Simulation summary

Mn4Co8GaSi3 (R-3m) / DFT (PBEsol) / density of states within about 0.4 eV of the Fermi level 0.405 states/eV per atom / spin polarisation near the Fermi level 71.93 % / largest spin moment on one atom 2.840 μB
Au₅Ag₃Li₃ (Cm) / vdW-DF-cx (remark: doubtful: it includes the strain energy of another functional's geometry) / formation energy -0.27 eV/atom